Within optB88-vdW//rev-vdW-DF2, SiH3 on tetragonal WSi2(112), Si-terminated, precovered with N(CH3)2 (4.0 nm⁻²) (surface cell area 1.24 nm²) (remark: the same calculation in rev-vdW-DF2 missed its lab check on clean surfaces; an adsorbed state may be short-lived) is found to have a change in adsorption energy from the clean surface (positive if weaker) of 0.37 eV.
Within r2SCAN+rVV10, the reaction H2(g) + CH3* → H* + CH4(g) (exchange with a surface group; the molecule's H atom bonds to the surface group's C atom, and the rest of the molecule stays on the surface) at a surface Ga atom at the trench's edge on otherwise bare β2(2×4)-reconstructed GaAs(001) surface (next to an H-covered As atom, in-plane cell area 2.55 nm²) (remark: not checked against measurements) is found to have a reaction energy (from the separated reactants to the separated products) of 0.21 eV, a reaction energy (from the separated reactants to the separated products, at the best site found) of -0.27 eV and a reaction energy (from the separated reactants to the adsorbed products, before desorption) of -0.03 eV.
Within r2SCAN meta-GGA, GeTe in R3m, rhombohedral (polar rhombohedral phase, (01-1-1)[10-11] shear, remaining stresses relaxed) is found to have a distance between the Ge-Te neighbours that the load stretches most (at 0% shear strain) of 2.817 Å, a distance between the Ge-Te neighbours that the load stretches most (at 1.4% shear strain) of 2.829 Å, a distance between the Ge-Te neighbours that the load stretches most (at 2.4% shear strain) of 2.842 Å, a distance between the Ge-Te neighbours that the load stretches most (at 3% shear strain) of 2.849 Å, a distance between the Ge-Te neighbours that the load stretches most (at 3.5% shear strain) of 2.854 Å and a distance between the Ge-Te neighbours that the load stretches most (at 3.9% shear strain) of 2.868 Å.
Within LAK on r2SCAN geometries, an O atom (bonded to 3 In and 1 Ga; 3.59 Å from the defect) at interstitial H (charge +1; as a hydroxyl; nearest metals In at 2.5 Å, In at 2.6 Å, In at 2.8 Å, Ga at 2.9 Å and In at 3.0 Å) in amorphous In-Ga oxide (In:Ga = 2:1) (remark: such values missed their lab check; a learned potential made the glass; includes a lasting rearrangement of the glass) is found to have a quadrupole coupling C_Q of ¹⁷O of 1.45 MHz.
Within r2SCAN+rVV10//rev-vdW-DF2, the surface reaction NH2NH_ads → NH2N_ads + H_ads on single-crystal Pt(111) (remark: not checked against measurements) is found to have a reaction energy (each species adsorbed separately) of 0.12 eV.
Within harmonic transition-state theory on rev-vdW-DF2, the reaction Al(CH3)2Cl* → Al(CH3)Cl* + CH3* on Al-terminated γ-TiAl(110) precovered with 17.5 F per nm² (surface cell area 1.37 nm²) (remark: this method missed its lab check on clean surfaces' barriers; the layer has a lower arrangement that the search missed; the barrier may be too high, as the path starts above the reactants' lowest state; the surface itself rearranges; the search may have missed a lower arrangement of the layer; may include a further rebuilding of the surface; any barrier to entering the layer is left out; DFT didn't follow the whole path; may be too fast, as any rise to the separated fragments isn't counted) is found to have a log10 of the reaction probability per collision from the gas (300 °C, if the layer doesn't block it) of -4.2.
Within DD-PBE0 on HSE06 geometries, W_Ti in tetragonal O3SrTi in I4/mcm, tetragonal (charge +1, spin 1/2, about C1 symmetry, nucleus: Ti with 6 O at 1.88 to 2.02 Å, 3.92 Å from the atom with the most spin) (remark: hardly checked against measurements for such a metal; some of the distortion may be the host's own; the orbital term is left out, and may be large) is found to have an axial ⁴⁷Ti hyperfine coupling b (A∥ = a + 2b) of 1.61 MHz.
Within r2SCAN+rVV10, the reaction O-H* + O-VOCl2* → (O)2VOCl* + HCl (later ligand exchange; following O-H* + VOCl3 → O-VOCl2* + HCl; the grafted V is bonded to one O of the surface) on amorphous SiO2 with 4.1 OH per nm² (1.45 nm² cell) (remark: not checked against measurements; one patch of a glass that a learned potential made) is found to have a reaction energy (to the separated products) of 0.64 eV, a reaction energy (to the adsorbed products, before desorption) of 0.37 eV and a desorption energy of the gaseous product of 0.26 eV.
Within r2SCAN meta-GGA, Pt at the Cu(111)/α-Al2O3(0001) coincidence interface with Al-terminated α-Al2O3 (lowest-energy site, one solute atom per 0.72 nm², 13:4 surface unit cell match, twist angle 13.9°, Al2O3 strain -4.2% and -4.2%) (remark: an idealized interface, with no sites tried inside the Al2O3) is found to have a shortest Pt-Al distance from the solute of 2.53 Å, a shortest Pt-Cu distance from the solute of 2.55 Å, a shortest Pt-O distance from the solute of 3.43 Å, a Bader charge of the Pt solute of -1.10 e and a Voronoi volume of the Pt solute of 13.3 Å³.
B on C's site next to Cl on C's site in 4H-SiC in P63mc (4H polytype, charge -1, spin 1/2, on the hexagonal site of C and the quasi-cubic site of C, about C1 symmetry, nucleus: C with 4 Si at 1.83 to 1.90 Å, 1.83 Å from the atom with the most spin) was studied in r2SCAN on HSE06 geometries, where its net spin on the atom (in its Voronoi cell) equals 0.033 electrons.
Within r2SCAN-D4//ωB97X-D3(BJ) (ωB97X-V for some structures), the pre-reaction complex of Ni(acac)2 with HN(CH3)2 in the gas-phase protolysis giving Ni(N(CH3)2)(acac) and Hacac (triplet; Hacac: acetylacetone (enol), acac: acetylacetonate) (remark: not checked against measurements; a ground state's spin is unsure) is found to have an enthalpy at 298 K relative to the separated reactants of -94.4 kJ/mol.
A Ca_Hf-F_O pair in m-HfO2 (charge 0, spin 1/2, on the O site with 3 Hf at a mean 2.08 Å, about C1 symmetry, nucleus: Ca with 1 F at 2.23 Å and 6 O at 2.25 to 2.38 Å, part of the defect, 2.35 Å from the atom with the most spin) was studied in PBEsol on HSE06 geometries (remark: this charge is never the stable one), where its net spin on the atom (in its Voronoi cell) equals 0.015 electrons.
the gas-phase ion-pair formation e⁻ + MgCl(NEtMe) → Mg(NEtMe)⁺ (rearranged) + Cl⁻ + e⁻ was studied in ωB97M-V//ωB97X-D3(BJ) (remark: not checked against measurements), where its thermochemical threshold energy at 0 K equals 7.91 eV.
an extra Mn atom in amorphous HfSiO4 (charge +2, mean over cells) was studied in r2SCAN meta-GGA (remark: not checked against measurements; a learned potential made the glass), where its barrier to migrate 10 Å from its lowest site equals 1.73 eV.
the dissociation of adsorbed SiH3Cl into adsorbed SiH2Cl and H on Mo-covered, Si-terminated tetragonal MoSi2(112) (19.4 Mo nm⁻²) (surface cell area 1.24 nm²) was studied in harmonic transition-state theory on RPBE//rev-vdW-DF2 (remark: the path may rise further; only an estimate, as no saddle converged), where its log10 of the reaction probability per collision from the gas (300 °C) equals -2.6.
Within RPBE//r2SCAN+rVV10, the reaction In* + 3 F* + 2 CH3COOH(g) → In vacancy + InF(CH3COO)2(g) + 2 HF(g) at a top In atom (originally bonded to 3 O and 3 F) on fluorinated (111) facet of bixbyite In2O3 carrying 3.4 F per square nanometre (1.78 nm² surface cell) (remark: r2SCAN+rVV10 missed its lab check on which materials etch) is found to have an overall reaction energy per atom removed of 3.12 eV.
bulk diffusion of Sb in Ru was studied in r2SCAN meta-GGA (remark: this method missed its lab check), where its energy of the substitutional Sb above the most stable state of Sb there equals 0.00 eV and its energy of the pair of substitutional Sb and a vacancy on Ru sites above the most stable state of Sb there equals 2.16 eV.
Within r2SCAN meta-GGA, an In atom (bonded to 5 O; 3.03 Å from the defect) at an O vacancy holding two H (charge +2; as one H on metal and a hydroxyl; the missing O was bonded to 3 In; nearest metals In at 1.9 Å, In at 2.3 Å, In at 2.7 Å, Zn at 3.3 Å and Zn at 3.4 Å) in amorphous In-Zn-O with In:Zn = 1:1 (remark: such values missed their lab check, which had only other elements; a learned potential made the glass; includes a lasting rearrangement of the glass) is found to have a quadrupole coupling C_Q of ¹¹⁵In of -349 MHz and a field-gradient asymmetry η of 0.75.
H2F3⁻-induced Si–N scission of Si(OSiH3)2(NH2)-NHSiH3 (SiON cluster model) in water (1 M etchant, 3 more waters treated explicitly, associative channel) was studied in ωB97M-V/SMD//B3LYP-D4 (remark: this method missed its lab check; the change with temperature is unreliable; probably overstates the barrier, as another protonated group would leave first; ωB97M-V's Si-N barriers are far below those from measured etch rates), where its Gibbs energy barrier at 80 °C (largest rise from the reactants or any minimum reached first) equals 50.3 kJ/mol and its log10 of the Eyring rate per bond in s⁻¹ (80 °C, 1 mol/L of etchant) equals 5.4.
S_i in Al3Ni2 in P-3m1, trigonal (kick-out configuration with S on the Ni site, in equilibrium with 1 bar H2S and 1 bar H2, provided no compound precipitates) was studied in r2SCAN meta-GGA (remark: not checked against measurements; the lowest interstitial has a host atom off its site, which may take a high barrier to reach; in the undisturbed crystal it would dissolve less, bind to vacancies more strongly and perhaps move faster), where its log10 of the solubility in S atoms per host atom (100 °C) equals -22.8, its log10 of the solubility in S atoms per host atom (400 °C) equals -13.5 and its log10 of the solubility in S atoms per host atom (800 °C) equals -9.1.
Within r2SCAN+rVV10, one Ar atom in Si44O66 model of amorphous SiOₓ with x = 1.5 (at one cell's bottleneck, in a ring of 8 Si and 7 O atoms, centred 2.11 Å from the nearest atom of the undisturbed glass, closest contact Ar to O 2.58 Å) (remark: not checked against measurements; the glass is a bond-switching model) is found to have a barrier to permeation (highest point of the easiest path through the glass, relative to the free gas) of 1.14 eV, a barrier to diffusion (highest point of the easiest path through the glass, relative to the lowest site) of 1.40 eV and a zero-point correction to the barrier to permeation of 0.03 eV.
A Ga atom (bonded to 5 O at 1.87 to 1.99 Å) in amorphous In-Ga-O with In:Ga = 1:5 (melt-quench model no. 6, without defects) was studied in LAK on r2SCAN geometries (remark: such values missed their lab check; a learned potential made the glass), where its quadrupole coupling C_Q of ⁷¹Ga equals -11.4 MHz.
Within harmonic transition-state theory on optB88-vdW//rev-vdW-DF2, the reaction Ti(CH3)Cl3* + H* → Ti(CH3)Cl2* + HCl* on Si/Ti-terminated C54-TiSi2(131) (axes a < b < c) (remark: the same calculation in rev-vdW-DF2 missed its lab check on barriers; the path's real top is probably higher; probably too high; only an estimate, as no saddle converged; a reactant or product has no intact minimum) is found to have a log10 of the forward rate constant in s⁻¹ (200 °C, per site at unit coverages) of -9.6, a log10 of the forward rate constant in s⁻¹ (300 °C, per site at unit coverages) of -5.3 and a log10 of the forward rate constant in s⁻¹ (400 °C, per site at unit coverages) of -2.3.
the reaction Rh(C2H4)2(acac)* → Rh(CH3C(O)CHC(CH2)O)(C2H4)2* + H* on Rh(111) precovered with 11.4 Al per nm² (1.57 nm² cell, acac: acetylacetonate) was studied in rev-vdW-DF2 (remark: this method missed its lab check on clean surfaces' barriers; the surface itself rearranges; it may split as it lands; the layer has a lower arrangement that the search missed; the barrier may be far too high, as the path may not begin at the reactant's lowest pose; the search may have missed a lower arrangement of the layer), where its activation barrier from the adsorbed reactant equals 2.06 eV.